First-principles data

1. Hf1 Si3 Zr1 (Cc), under biaxial strain of -1.2% in the (001) plane: r2SCAN volume 16 A^3/atom